- oxidative attack of H2O2 together with HCl on the Si–Si bond of the silicon model cluster Si(SiH3)F2-SiH3 in water, 3 more explicit waters, c(etchant) = 1 mol/L, etchant preassembled, oxidation in multiple steps: ωB97M-V/C-PCM//B3LYP-D4 (remark: this method missed its lab check; the change with temperature is unreliable) log₁₀(k_TST/s⁻¹) per bond (80 °C, [preassociated etchant] = 1 M) -1.6
- aqueous reaction of the OH⁻ ion with Y(OH)2(H2O)–OSi(OH)3 (a molecular model of yttrium silicate) to cleave the Y–O linkage, hydrolytic pathway, 1 M etchant, 3 added explicit waters: PBE0-D3(BJ)/SMD//B3LYP-D4 (remark: this method missed its lab check; the change with temperature is unreliable; the metal has fewer neighbors than in many solids, so may react far more easily than its film; the metal may hold too few waters; ωB97M-V's barriers on metals are below measured ones; forms with a further bridge, which can be much lower, were left out) log10 of the Eyring rate constant per bond (s⁻¹) at 80 °C and 1 M etchant 9.0
- the aqueous cleavage of the Ge-Ge bond of GeH2(GeH3)-GeH3 (a cluster model of germanium) by OH⁻, 3 further explicit waters, etchant at 1 mol/L, direct path with no adduct: DLPNO-CCSD(T)/CBS//B3LYP-D4 plus ωB97M-V/SMD solvation (remark: this method missed its lab check; the change with temperature is unreliable; ωB97M-V's barriers for Ge and SiGe are far above those from measured etch rates) log10 of the Eyring rate constant per bond (s⁻¹) at 80 °C and 1 M etchant -5.2
- Ge–Ge oxidation in GeH(GeH3)2–GeH3 (Ge cluster model) by CH3CO3H(aq), concerted oxidation with 3 additional explicit waters, etchant concentration 1 mol L⁻¹: r²SCAN-D4/SMD//B3LYP-D4 (remark: this method missed its lab check; the change with temperature is unreliable; B3LYP-D4 and ωB97M-V disagree, so the saddle may be misplaced; ωB97M-V's barriers for Ge and SiGe are far above those from measured etch rates) log10 of the Eyring rate constant per bond (s⁻¹) at 80 °C and 1 M etchant -1.9
- cleavage of the Si–N bond by aqueous HF2⁻ in the Si(CH3)(NH2)2-NHSiH3 cluster model of SiCN, plus 3 explicit H2O, etchant conc. 1 M, proceeding associatively: r²SCAN-D4/SMD//B3LYP-D4 (remark: this method missed its lab check; the change with temperature is unreliable; probably overstates the barrier, as another protonated group would leave first; ωB97M-V's Si-N barriers are far below those from measured etch rates) log10 of the Eyring rate constant per bond (s⁻¹) at 80 °C and 1 M etchant 2.3
- Hf-O bond scission in Hf(OH)3-OSi(OH)3 (Hf silicate cluster model) by aqueous HF in the presence of H3O⁺, route starting with metal binding of the new group, in 1 M pre-associated etchant with 3 extra explicit solvent waters: PBE0-D3(BJ)/SMD//B3LYP-D4 (remark: this method missed its lab check; the change with temperature is unreliable; the metal has fewer neighbors than in many solids, so may react far more easily than its film; the metal may hold too few waters; ωB97M-V's barriers on metals are below measured ones; forms with a further bridge, which can be much lower, were left out) log₁₀(k_TST/s⁻¹) per bond (80 °C, [preassociated etchant] = 1 M) 2.6
- cleavage of the Ge–Si bond by aqueous HF2⁻ in the Ge(SiH3)(OH)2-SiH3 cluster model of SiGe, plus 3 explicit H2O, etchant conc. 1 M, proceeding associatively: ωB97M-V/C-PCM//B3LYP-D4 (remark: this method missed its lab check; the change with temperature is unreliable; ωB97M-V's barriers for Ge and SiGe are far above those from measured etch rates) log10 of the Eyring rate constant per bond (s⁻¹) at 80 °C and 1 M etchant -7.7
- Si–Ge oxidation by HO2⁻(aq) in SiGe modeled as the Si(GeH3)F2-GeH3 cluster, 1 M etchant, +3 explicit H2O, multi-step oxidation: ωB97M-V/C-PCM//B3LYP-D4 (remark: this method missed its lab check; the change with temperature is unreliable; another path, with a much lower barrier, may be taken instead; ωB97M-V's barriers for Ge and SiGe are far above those from measured etch rates) log10 of the Eyring rate constant per bond (s⁻¹) at 80 °C and 1 M etchant 7.5
- cleavage of the Si–Ge bond by aqueous HF2⁻ in the SiH(OH)2-GeH3 cluster model of SiGe, plus 3 explicit H2O, etchant conc. 1 M, proceeding associatively: DLPNO-CCSD(T)/CBS//B3LYP-D4 plus ωB97M-V/SMD solvation (remark: this method missed its lab check; the change with temperature is unreliable; ωB97M-V's barriers for Ge and SiGe are far above those from measured etch rates) log10 of the Eyring rate constant per bond (s⁻¹) at 80 °C and 1 M etchant 3.4
- the aqueous cleavage of the Si-O bond of Si(OSiH3)2(NH2)-OSiH3 (a cluster model of silicon oxynitride) by HF2⁻, 3 further explicit waters, etchant at 1 mol/L, associative path: ωB97M-V/C-PCM//B3LYP-D4 (remark: this method missed its lab check; the change with temperature is unreliable; probably overstates the barrier, as another protonated group would leave first) log10 of the Eyring rate constant per bond (s⁻¹) at 80 °C and 1 M etchant 1.8
- Si-O scission by HF(aq) in Si(OH)3-OSn(OH)3 (Sn silicate cluster), plus 3 explicit H2O, etchant conc. 1 M, proceeding associatively: PBE0-D3(BJ)/SMD//B3LYP-D4 (remark: this method missed its lab check; the change with temperature is unreliable; the metal has fewer neighbors than in many solids, so may react far more easily than its film; the metal may hold too few waters; forms with a further bridge, which can be much lower, were left out) log10 of the Eyring rate constant per bond (s⁻¹) at 80 °C and 1 M etchant 3.3
- aqueous cleavage of the Si-N bond of Si(NH2)2-NH in the ring Si(NH2)2NH(SiH2NH) (a cluster model of silicon nitride) by HF with H3O⁺, microsolvated by 3 additional H2O, c(preassociated etchant) = 1 mol/L, associative path: ωB97M-V/C-PCM//B3LYP-D4 (remark: this method missed its lab check; the change with temperature is unreliable; ωB97M-V's Si-N barriers are far below those from measured etch rates) log₁₀(k_TST/s⁻¹) per bond (80 °C, [preassociated etchant] = 1 M) 10.1
- aqueous cleavage of the In-N bond of [In(OH)3-NH2]⁻ (a cluster model of InN in an alkali) by water, microsolvated by 3 additional waters, hydrolysis in pure water: r²SCAN-D4/SMD//B3LYP-D4 (remark: this method missed its lab check; the change with temperature is unreliable; the metal has fewer neighbors than in many solids, so may react far more easily than its film; the metal may hold too few waters; ωB97M-V's barriers on metals are below measured ones) lg(k/s⁻¹) per bond from Eyring theory in pure H2O at 80 °C 8.2, lg(k/s⁻¹) per bond from Eyring theory in pure H2O at 160 °C 9.2
- cleavage of the Zn–O bond of the Zn(OH)(H2O)2–OZn(OH)(H2O)2 cluster by HBr in aqueous solution (model of In, Ga, Zn or Sn oxide, e.g. IGZO or ITO), route starting with metal binding of the new group, in 1 M pre-associated etchant with 3 extra explicit solvent waters: LC-ωPBE-D3(BJ)/SMD//B3LYP-D4 (remark: this method missed its lab check; the change with temperature is unreliable; the metal has fewer neighbors than in many solids, so may react far more easily than its film; the metal may hold too few waters; ωB97M-V's barriers on metals are below measured ones; forms with a further bridge, which can be much lower, were left out) log₁₀(k_TST/s⁻¹) per bond (80 °C, [preassociated etchant] = 1 M) 6.9
- the aqueous cleavage of the Si-N bond of Si(NH2)(OH)2-NHSiH3 (a cluster model of silicon nitride) by HF with H3O⁺, 3 further explicit waters, etchant at 1 mol/L, its parts already together, associative path: LC-ωPBE-D3(BJ)/SMD//B3LYP-D4 (remark: this method missed its lab check; the change with temperature is unreliable; probably overstates the barrier, as another protonated group would leave first; rough, as its top isn't a saddle; ωB97M-V's Si-N barriers are far below those from measured etch rates) log₁₀(k_TST/s⁻¹) per bond (80 °C, [preassociated etchant] = 1 M) 9.1
- Si–O bond cleavage in Si(OH)3-OGe(OH)3, a cluster model of oxidized SiGe, via acidic hydrolysis with H3O⁺ in aqueous solution, plus 3 explicit H2O, etchant conc. 1 M, proceeding associatively: PBE0-D3(BJ)/SMD//B3LYP-D4 (remark: this method missed its lab check; the change with temperature is unreliable; probably too high, as the hydronium must stay beside the bond) log10 of the Eyring rate constant per bond (s⁻¹) at 80 °C and 1 M etchant -1.7, log10 of the Eyring rate constant per bond (s⁻¹) at 160 °C and 1 M etchant -1.2
- the aqueous cleavage of the Ge-H bond of GeH(SiH3)F-H (a cluster model of SiGe) by OH⁻, 3 further explicit waters, etchant at 1 mol/L, associative path: r²SCAN-D4/SMD//B3LYP-D4 (remark: this method missed its lab check; the change with temperature is unreliable; ωB97M-V's barriers for Ge and SiGe are far above those from measured etch rates) log10 of the Eyring rate constant per bond (s⁻¹) at 80 °C and 1 M etchant -0.3
- aqueous cleavage of the Ti-O bond of Ti(OH)3-OSi(OH)3 (a cluster model of a silicate of Ti) by water, microsolvated by 3 additional waters, hydrolysis in pure water: ωB97M-V/C-PCM//B3LYP-D4 (remark: this method missed its lab check; the change with temperature is unreliable; the metal has fewer neighbors than in many solids, so may react far more easily than its film; the metal may hold too few waters; ωB97M-V's barriers on metals are below measured ones; forms with a further bridge, which can be much lower, were left out) lg(k/s⁻¹) per bond from Eyring theory in pure H2O at 80 °C 7.0, lg(k/s⁻¹) per bond from Eyring theory in pure H2O at 160 °C 6.3
- splitting of Si(CH3)2(OH)–OH (a cluster mimicking low-k organosilica) at the Si–O bond by HF2⁻ under aqueous conditions, plus 3 explicit H2O, etchant conc. 1 M, proceeding associatively: ωB97M-V/C-PCM//B3LYP-D4 (remark: this method missed its lab check; the change with temperature is unreliable) log10 of the Eyring rate constant per bond (s⁻¹) at 80 °C and 1 M etchant 0.9
- neutral Si–O bond hydrolysis in Si(OSiH3)(OH)2–OSiH3 (SiO2 cluster model) in water, associative route in pure H₂O, 3 explicit waters in addition to the reactants: ωB97M-V/C-PCM//B3LYP-D4 (remark: this method missed its lab check; the change with temperature is unreliable) lg(k/s⁻¹) per bond from Eyring theory in pure H2O at 80 °C -3.0, lg(k/s⁻¹) per bond from Eyring theory in pure H2O at 160 °C -2.0
- the aqueous cleavage of the Sn-O bond of Sn(OH)3-OSn(OH)3 (a cluster model of SnO2) by HF2⁻, 1 further explicit water, etchant at 1 mol/L, a path on which the metal first binds the new group: r²SCAN-D4/SMD//B3LYP-D4 (remark: this method missed its lab check; the change with temperature is unreliable; the metal has fewer neighbors than in many solids, so may react far more easily than its film; the metal may hold too few waters; with so few waters the separated reactants lie too high, so the etchant seems too reactive; ωB97M-V's barriers on metals are below measured ones; forms with a further bridge, which can be much lower, were left out) log10 of the Eyring rate constant per bond (s⁻¹) at 80 °C and 1 M etchant 6.0
- cleavage of the Si–C bond in Si(OH)3-CH2CH2SiH3 (model cluster for SiC or SiCO) by aqueous OH⁻, plus 3 explicit H2O, etchant conc. 1 M, proceeding associatively: r²SCAN-D4/SMD//B3LYP-D4 (remark: this method missed its lab check; the change with temperature is unreliable) log10 of the Eyring rate constant per bond (s⁻¹) at 80 °C and 1 M etchant -8.5
- aqueous oxidation of the Si-Si bond of Si(BH3⁻)(SiH3)(OH)-SiH3 (a cluster model of silicon with boron) by HO2⁻, 1 M etchant, +3 explicit H2O, multi-step oxidation: DLPNO-CCSD(T)/CBS//B3LYP-D4 plus ωB97M-V/SMD solvation (remark: this method missed its lab check; the change with temperature is unreliable; continuum solvation is poor at so high a charge) log10 of the Eyring rate constant per bond (s⁻¹) at 80 °C and 1 M etchant 3.4
- aqueous cleavage of the Si-O bond of Si(OSiH3)2(CH3)-OSiH3 (a cluster model of a low-k organosilicate) by water (helped by H2PO4⁻), plus 3 explicit H2O, etchant conc. 1 M, proceeding associatively: PBE0-D3(BJ)/SMD//B3LYP-D4 (remark: this method missed its lab check; the change with temperature is unreliable) log10 of the Eyring rate constant per bond (s⁻¹) at 80 °C and 1 M etchant -1.3, log10 of the Eyring rate constant per bond (s⁻¹) at 160 °C and 1 M etchant -0.5